DFT results

Br/Si(001)-(2×1), Br-covered everywhere but the reaction site, reaction SiHCl3(g) → SiHCl2* + Cl* (dissociative adsorption) at the two atoms of one dimer (bare Si and bare Si), A = 2.36 nm² per surface cell
functional: rev-vdW-DF2//r²SCAN+rVV10
remark: not checked against measurements
binding energy before reaction (negative if bound): -0.57 eV
reaction energy ΔE, separated reactants → product: -1.78 eV

amorphous Ga-Zn mixed oxide with a molar Ga-to-Zn ratio of 5:1, Ga atom (neighbours O at 1.87, 1.88, 1.98, 1.99 and 2.01 Å; nearest metal Ga at 2.71 Å; 4.67 Å from the defect) at an O vacancy holding one H (charge 0; as H on metal; the missing O was bonded to 3 Ga and 1 Zn; nearest metals Ga at 1.6 Å, Ga at 1.9 Å, Ga at 2.3 Å, Zn at 2.7 Å and Ga at 3.4 Å)
functional: DFT-r2SCAN
remark: a learned potential made the glass; this form is never the stable one in HSE06
site-projected s spin magnetisation (PAW sphere): 0.001 electrons
p component of the local spin magnetization in the PAW sphere: 0.001 electrons
net spin of d character in the atom's projector augmented-wave sphere: 0.000 electrons

aminated monoclinic HfO2(001) with bridging NH2 at 3.8 per nm² and bridging OH at 3.8 per nm², etch step *Hf + *OH + HF(g) + H2O(g) → *Hf-F + H2O(g) + H2O(g) (HF turning OH into H2O, with H2O as the proton's relay), surface area of 1.06 nm² per cell
functional: r²SCAN+rVV10
remark: the surface is metastable, as it has a lower form
zero-point energy correction to the activation barrier, relative to the adsorbed state: -0.10 eV
ΔZPE of the transition state relative to the separated reactants: 0.08 eV
zero-point correction to the co-adsorption energy of both molecules before reaction: 0.18 eV

the gas-phase addition MoOF4 + SiH4 → Mo(SiH3)(OH)F4
functional: CCSD(T)//ωB97X-D3(BJ)
remark: not checked against measurements; a species has a lower, rearranged form
heat of reaction ΔH at 298 K: 116.9 kJ/mol